First-principles data

[DFT-PBE] orthorhombic K2PbWF12 (space group No. 65): cell volume per atom = 20 Å^3/atom
[PBE+D3(BJ)] hexagonal MoReS4 (space group No. 187), external pressure of 4 GPa: density of states within about 0.2 eV of the Fermi energy = 0.487 states/eV per atom